Calculated properties

MgAuF₆ (R3̄) | r2SCAN and HSE06 | static dielectric constant 5.1
CaVSb₂O₈ (Cmmm) | r2SCAN+U and HSE06 | static dielectric constant 21.9
C₁₂H₂₀ (P1̄) | r2SCAN and r2SCAN+rVV10 | static dielectric constant 2.8
MgSb₂S₄ (C2/m) | r2SCAN and r2SCAN+rVV10 | static dielectric constant 17.4
Zr(SO₄)₂ (Pnma) | DFT-r2SCAN | static dielectric constant 11.1
Ba₃CaGe₂O₆ (P3̄m1) | DFT-r2SCAN (remark: has imaginary modes) | static dielectric constant 16.7
La₆UO₁₂ (R3̄) | DFT-r2SCAN | static dielectric constant 17.5
Ba2(O2)F6 (P-1) | r2SCAN and HSE06 | static dielectric constant 11.8